HSE06 hybrid DFT predicts that Ba2MgF6 (I4/mmm) has a calculated band gap E_g of 9.00 eV.